Computed values

| Formula | Space group | Case | Theory | Remark | Result |
|---|---|---|---|---|---|
| gas-phase reaction GeH2(SMe2) → GeH2 + Me2S | - | - | r2SCAN-D4//PBE0-D3(BJ) | not checked against measurements | bond dissociation enthalpy at 298 K 114.8 kJ mol⁻¹ |
| gaseous Mo(MeCp) | - | name: (methylcyclopentadienyl)molybdenum | binary-encounter-Bethe (BEB) theory on Hartree-Fock orbitals with an ωB97M-V threshold | not checked against measurements; Hartree-Fock's electronic state may differ from DFT's | total electron-impact ionization cross section Q_ion(50 eV) 18.4 Å²; total electron-impact ionization cross section Q_ion(70 eV) 19.1 Å²; total electron-impact ionization cross section Q_ion(100 eV) 18.4 Å²; total electron-impact ionization cross section Q_ion(200 eV) 14.4 Å²; total electron-impact ionization cross section Q_ion(500 eV) 8.40 Å²; total electron-impact ionization cross section Q_ion(1000 eV) 5.08 Å² |
| Rh | Fm-3m | free-standing 1.14 nm thick (100) film, 6 atomic layers, 300 K, current along [011] | PBEsol + non-self-consistent spin-orbit coupling on rescaled r2SCAN geometries | not checked against measurements | G_ball/W 25.2 G₀/nm; ballistic conductance per unit area 1.72 ×10¹⁵ S/m²; per-area ballistic conductance ratio (G/A)/(G/A)_bulk 0.753; (σ/τ)/(σ/τ)_bulk at equal constant τ 0.574 |
| CH3 on C-precovered Mo(321) (5.4 C/nm²) | - | slab cell with a surface area of 1.11 nm² | rev-vdW-DF2 | the surface itself rearranges; the layer rearranges into a lower form than its reference | smallest bond length between C of the adsorbate and Mo of the surface 2.21 Å; maximum C-H bond length within the adsorbate 1.12 Å |
| 3C-SiC | F-43m | B on Si's site, 3C polytype, charge 0, spin 1/2, about C3v symmetry, nucleus: B with 3 C at 1.65 to 1.66 Å, part of the defect, 2.42 Å from the atom with the most spin | PBEsol on HSE06 geometries | - | ¹¹B Fermi contact term A_iso 5.29 MHz; b(¹¹B) (A∥ = a + 2b) 1.80 MHz; C_Q(¹¹B) 3.38 MHz; atomic spin population (Voronoi partitioning) 0.027 electrons |
| bixbyite In2O3 | - | C_O, defect charge of +2 | r²SCAN | - | atoms-in-molecules (AIM) charge of one indium atom 3.5 Å from the defect's center 1.93 e; atoms-in-molecules (AIM) charge of one indium atom 3.6 Å from the defect's center 1.89 e; atoms-in-molecules (AIM) charge of one indium atom 3.7 Å from the defect's center 1.88 e; atoms-in-molecules (AIM) charge of one oxygen atom 3.7 Å from the defect's center -1.27 e; atoms-in-molecules (AIM) charge of one oxygen atom 4.7 Å from the defect's center -1.26 e |
| gaseous EtC≡CEt | - | name: 3-hexyne | binary-encounter-Bethe (BEB) theory on Hartree-Fock orbitals with an ωB97M-V threshold | not checked against measurements | total electron-impact ionization cross section Q_ion(70 eV) 14.9 Å²; total electron-impact ionization cross section Q_ion(100 eV) 14.5 Å²; total electron-impact ionization cross section Q_ion(200 eV) 11.4 Å²; total electron-impact ionization cross section Q_ion(500 eV) 6.65 Å²; total electron-impact ionization cross section Q_ion(1000 eV) 4.02 Å² |
| monoclinic Ga2O3 | - | Ge_Ga, charge state q = +1, on a Ga lattice site with tetrahedral coordination | HSE | - | interatomic separation r(Ge-O) for the 3 O atoms closest to Ge 1.77 Å; radial force constant k_r between Ge and each of its 3 nearest O neighbours 20.1 eV/Å²; Ge–O distance (4th nearest O atom) 1.79 Å; spring constant along the line from germanium to the 4th closest oxygen atom 17.7 eV/Å² |
| bare Ru(0001) | - | reaction Hf(NMe2)4 → Hf(NMe2)3* + NMe2* (Hf(NMe2)4 = tetrakis(dimethylamido)hafnium) at a full inhibitor layer of butylphosphonic acid (bound by BuPO3H2 → PC4H10O3* + ½ H2; 5.7 per nm²), 1.57 nm² cell, gas at 10 Pa | transition-state theory on rev-vdW-DF2//r2SCAN+rVV10 | not checked against measurements; a structure isn't fully relaxed; a surface atom is drawn up, over an unknown barrier; from a constrained structure, not a true saddle; the reference layer relaxed to a lower form; with estimated vibrations | base-10 logarithm of the unimolecular rate constant from the adsorbed state in s⁻¹ at 250 °C -51.4 |
| pristine Cu(111) | - | band of the bend of CH bonded to two C (mixed with the bend of CH bonded to two C and Cu; the 7th highest in wavenumber of 8 such; one mode per cell) at the reacting site after the step aniline → NHPh* + H* (aniline dissociates at a bond to H), 0.9 nm² per periodic cell | r2SCAN+rVV10 | the product may have lower forms | weight of the assigned motion in the band 50 % |
| AlB2-type TaB2 | - | - | GGA-PBEsol | not checked against measurements | λ 0.853; electron–phonon transport coupling parameter λ_tr for current along a 0.808; transport electron-phonon coupling constant λ_tr along c 0.848; logarithmic average phonon frequency ω_log 24.4 meV |
| gas-phase dissociation Se(SiMe3)F → SeF + SiMe3 | - | - | B2GP-PLYP-D3(BJ)//ωB97X-D3(BJ) | not checked against measurements | BDE at 0 K 3.33 eV |